Task: estimate the PBEsol on r²SCAN geometries result for amorphous Hf41Si11N48 with one Hf atom replaced by Cu (unweighted average over sites) (remark: not checked against measurements; a learned potential made the glass; some hops differ from the host atom's; sites were chosen for an easy hop of the host's atom).
Answer: Eb(solute–V_Hf), neighbouring pair, positive for attraction -0.63 eV and excess activation energy of vacancy-mediated hopping over Hf's own (hop barrier difference less vacancy binding) -0.49 eV

Q: What does DFT-r2SCAN give for amorphous Hf41Si11N48 with one Hf atom replaced by Ru (unweighted average over sites) (remark: not checked against measurements; a learned potential made the glass; some hops differ from the host atom's; some hops don't start from their lowest state; sites were chosen for an easy hop of the host's atom)?
A: The Eb(solute–V_Hf), neighbouring pair, positive for attraction is -0.56 eV.